Computed values

| Formula | Space group | Method | Result |
|---|---|---|---|
| Li6NIBr2 | C2/m | r²SCAN | mean Bader atomic volume of lithium 3.9 Å3; mean Bader atomic volume of nitrogen 34.2 Å3; mean Bader atomic volume of iodine 54.3 Å3; mean Bader atomic volume of bromine 43.7 Å3 |
| Na2CoCuH6 | P-3m1 | r²SCAN | mean Bader atomic volume of sodium 9.7 Å3; mean Bader atomic volume of cobalt 11.1 Å3; mean Bader atomic volume of copper 16.8 Å3; mean Bader atomic volume of hydrogen 8.9 Å3 |
| Sc4SnBiN2 | P-6m2 | r²SCAN | mean Bader atomic volume of scandium 11.0 Å3; mean Bader atomic volume of tin 31.6 Å3; mean Bader atomic volume of bismuth 31.7 Å3; mean Bader atomic volume of nitrogen 15.7 Å3 |
| Na2CdOTe | P4/mmm | r²SCAN | mean Bader atomic volume of sodium 8.5 Å3; mean Bader atomic volume of cadmium 19.2 Å3; mean Bader atomic volume of oxygen 16.1 Å3; mean Bader atomic volume of tellurium 44.3 Å3 |
| LaNi3 | R-3m | r²SCAN | mean Bader atomic volume of lanthanum 19.3 Å3; mean Bader atomic volume of nickel 13.6 Å3 |
| NaSb(PO4)2 | C2/m | r²SCAN | mean Bader atomic volume of sodium 9.5 Å3; mean Bader atomic volume of antimony 8.5 Å3; mean Bader atomic volume of phosphorus 2.9 Å3; mean Bader atomic volume of oxygen 16.0 Å3 |
| TiMoSn4 | I4/mcm | r²SCAN | mean Bader atomic volume of titanium 12.2 Å3; mean Bader atomic volume of molybdenum 18.6 Å3; mean Bader atomic volume of tin 24.8 Å3 |
| LaPdGa2Ge | Imm2 | r²SCAN | mean Bader atomic volume of lanthanum 22.3 Å3; mean Bader atomic volume of palladium 20.8 Å3; mean Bader atomic volume of gallium 17.1 Å3; mean Bader atomic volume of germanium 20.6 Å3 |
| Y2Co3Si | P63/mmc | r²SCAN | mean Bader atomic volume of yttrium 14.5 Å3; mean Bader atomic volume of cobalt 15.8 Å3; mean Bader atomic volume of silicon 19.6 Å3 |
| AuSb(PO4)2 | C2/m | r²SCAN | mean Bader atomic volume of gold 31.0 Å3; mean Bader atomic volume of antimony 8.4 Å3; mean Bader atomic volume of phosphorus 2.8 Å3; mean Bader atomic volume of oxygen 15.5 Å3 |
| AgAuIn2S4 | I-42m | r2SCAN+rVV10 | mean Bader atomic volume of silver 21.9 Å3; mean Bader atomic volume of gold 25.7 Å3; mean Bader atomic volume of indium 19.0 Å3; mean Bader atomic volume of sulfur 26.6 Å3 |
| Zr4NbC4 | I4/m | r²SCAN | mean Bader atomic volume of zirconium 12.9 Å3; mean Bader atomic volume of niobium 18.1 Å3; mean Bader atomic volume of carbon 14.3 Å3 |
| Mg14ZnMnO16 | P4/mmm | r2SCAN+U | mean Bader atomic volume of magnesium 4.5 Å3; mean Bader atomic volume of zinc 8.5 Å3; mean Bader atomic volume of manganese 9.0 Å3; mean Bader atomic volume of oxygen 13.9 Å3 |
| MgNiIrZn | F-43m | r²SCAN | mean Bader atomic volume of magnesium 4.8 Å3; mean Bader atomic volume of nickel 14.1 Å3; mean Bader atomic volume of iridium 23.1 Å3; mean Bader atomic volume of zinc 11.4 Å3 |
| Zn2PdO4 | Imma | r²SCAN | mean Bader atomic volume of zinc 9.7 Å3; mean Bader atomic volume of palladium 10.8 Å3; mean Bader atomic volume of oxygen 11.6 Å3 |
| K2Co(H2P2O7)2·2H2O | P-1 | r2SCAN+U | mean Bader atomic volume of potassium 20.8 Å3; mean Bader atomic volume of cobalt 9.2 Å3; mean Bader atomic volume of hydrogen 1.5 Å3; mean Bader atomic volume of phosphorus 2.9 Å3; mean Bader atomic volume of oxygen 17.2 Å3 |
| BaRh2Si2 | Fddd | r²SCAN | mean Bader atomic volume of barium 25.6 Å3; mean Bader atomic volume of rhodium 22.7 Å3; mean Bader atomic volume of silicon 16.1 Å3 |
| Ta3S5 | P1 | r²SCAN | mean Bader atomic volume of tantalum 13.0 Å3; mean Bader atomic volume of sulfur 21.2 Å3 |
| Ca2CdN2 | I4/mmm | r²SCAN | mean Bader atomic volume of calcium 12.8 Å3; mean Bader atomic volume of cadmium 24.9 Å3; mean Bader atomic volume of nitrogen 17.6 Å3 |
| Co2Rh4Pt3 | C2/m | r²SCAN | mean Bader atomic volume of cobalt 10.1 Å3; mean Bader atomic volume of rhodium 13.9 Å3; mean Bader atomic volume of platinum 16.2 Å3 |
| LaCuP | P-6m2 | r²SCAN | mean Bader atomic volume of lanthanum 22.1 Å3; mean Bader atomic volume of copper 15.8 Å3; mean Bader atomic volume of phosphorus 22.5 Å3 |
| Ag4Al5 | C2/m | r²SCAN | mean Bader atomic volume of silver 20.3 Å3; mean Bader atomic volume of aluminum 13.4 Å3 |
| MnNi4Ge | C2/m | r²SCAN | mean Bader atomic volume of manganese 10.0 Å3; mean Bader atomic volume of nickel 11.2 Å3; mean Bader atomic volume of germanium 13.1 Å3 |
| MgPd6Te2 | P-62m | r²SCAN | mean Bader atomic volume of magnesium 5.1 Å3; mean Bader atomic volume of palladium 18.4 Å3; mean Bader atomic volume of tellurium 19.8 Å3 |
| qatranaite (CaZn2(OH)6·2H2O) | - | r²SCAN | mean Bader atomic volume of calcium 12.0 Å3; mean Bader atomic volume of zinc 11.6 Å3; mean Bader atomic volume of oxygen 17.2 Å3; mean Bader atomic volume of hydrogen 2.0 Å3 |
| C5H4ClIN4O | P2_1/c | r2SCAN+rVV10 | mean Bader atomic volume of carbon 7.3 Å3; mean Bader atomic volume of hydrogen 3.1 Å3; mean Bader atomic volume of oxygen 19.6 Å3; mean Bader atomic volume of nitrogen 14.7 Å3; mean Bader atomic volume of iodine 41.2 Å3; mean Bader atomic volume of chlorine 26.9 Å3 |
| K4LiReO6 | C2/m | r²SCAN | mean Bader atomic volume of potassium 17.8 Å3; mean Bader atomic volume of lithium 4.1 Å3; mean Bader atomic volume of rhenium 8.8 Å3; mean Bader atomic volume of oxygen 16.1 Å3 |
| Ba2CaCoFe2F14 | C2/c | r2SCAN+U | mean Bader atomic volume of barium 23.5 Å3; mean Bader atomic volume of calcium 11.3 Å3; mean Bader atomic volume of cobalt 9.3 Å3; mean Bader atomic volume of iron 7.2 Å3; mean Bader atomic volume of fluorine 13.6 Å3 |
| ScNi2Sb | P6_3/mmc | r²SCAN | mean Bader atomic volume of scandium 10.7 Å3; mean Bader atomic volume of nickel 15.0 Å3; mean Bader atomic volume of antimony 22.1 Å3 |
| Zr2FeCu | P4/mmm | r²SCAN | mean Bader atomic volume of zirconium 15.3 Å3; mean Bader atomic volume of iron 19.0 Å3; mean Bader atomic volume of copper 18.3 Å3 |
| CuZn11Mo12O48 | P1 | r2SCAN+U | mean Bader atomic volume of copper 11.0 Å3; mean Bader atomic volume of zinc 9.1 Å3; mean Bader atomic volume of molybdenum 11.0 Å3; mean Bader atomic volume of oxygen 16.2 Å3 |
| Mg2IrGe2 | C2/m | r²SCAN | mean Bader atomic volume of magnesium 6.4 Å3; mean Bader atomic volume of iridium 28.7 Å3; mean Bader atomic volume of germanium 24.0 Å3 |